Calculated properties

| Formula | Symmetry | System | Theory | Minimum surface energy among (301) terminations at the Pt-rich end of the chemical potential range [J/m^2] | Work function of the energetically preferred (301) termination in the platinum-rich limit [eV] |
|---|---|---|---|---|---|
| Pt8 Ti1 | I4/mmm | face: (3 0 1), rich: Pt | r2SCAN meta-GGA | 1.57 | 5.64 |